Calculated properties

V5Se4 (I4/m), Ag substituting for V (12-fold site), 1 in 15
functional: BEEF-vdW
remark: doubtful: it includes the strain energy of another functional's geometry
substitutional energy: 2.65 eV

strontium stannate (Imma), Ir dopant on a Sr site (IrSr), 1 in 8
functional: optB88-vdW
remark: doubtful: it includes the strain energy of another functional's geometry
substitutional energy: 10.57 eV

Y6PtTe3S2 (C2/m), Br substituting for S, 1 in 8
functional: DFT (PBEsol)
substitutional energy: 1.74 eV

gold silver indium antimonide (Au₇AgIn₂Sb₂) (C2/m), P dopant on a Sb site (PSb), 1 in 4
functional: DFT (r2SCAN)
substitutional energy: 0.95 eV

Hf2Ti2Al3 (Cmmm), Sc substituting for Hf, 1 in 8
functional: hybrid DFT (HSE06)
substitutional energy: 0.34 eV

V-Ru-Fe-Pt compound VRuFePt (Pmmm), Pd dopant on a Pt site (Pd(Pt)), 1 in 8
functional: DFT (PBEsol)
remark: doubtful
substitutional energy: 0.73 eV

tricopper silicide (C2/m), Zn dopant on a Si site (ZnSi), 1 in 8
functional: PET-MAD-S 1.6 (machine-learned potential)
substitutional energy: -0.32 eV

nickel bismuth telluride (NiBiTe) (P3m1), Sb dopant on a Bi site (SbBi), 1 in 9
functional: DFT (PBEsol)
substitutional energy: -0.08 eV

platinum palladium nickel silicide (PtPdNi₂Si₂) (P4mm), Al dopant on a Ni site (AlNi), 1 in 8
functional: hybrid DFT (HSE06)
substitutional energy: 2.14 eV

Pt-Pd-Ni compound PtPdNi₃ (C2/m), Ag dopant on a Pd site (AgPd), 1 in 6
functional: DFT (PBEsol)
substitutional energy: 0.48 eV

AuCoS2 (P63/mmc), Pb substituting for Co, 1 in 8
functional: DFT (r2SCAN)
substitutional energy: 2.92 eV

ordered Ga₀.₆₂₅Al₀.₃₇₅P₀.₆₂₅As₀.₃₇₅ (P1), Si dopant on an Al site (SiAl) (next to 1 As, 1 Ga and 2 P), 1 in 6
functional: r²SCAN+SOC
remark: doubtful: it includes the strain energy of another functional's geometry
substitutional energy: 1.38 eV